DFT results

1. BeHF [P-1, #2]: r2SCAN magnetic moment 0.00 μB/atom
2. Cs$_2$PdPb$_5$ [I4/mcm, #140]: r²SCAN+rVV10 V/N 40.5 Å³/atom
3. KAuS$_2$ [P4/mbm, #127]: PBEsol E$_{form}$ -0.60 eV per atom
4. NiZrS$_2$ [C2/m, #12]: HSE06 computed E$_g$ (direct) 0.80 eV